Calculated properties

According to r2SCAN+rVV10, rhombohedral strontium indium rhodium oxide (Sr3InRhO6) (R-3c) has a magnetization M of 0.00 μB/atom.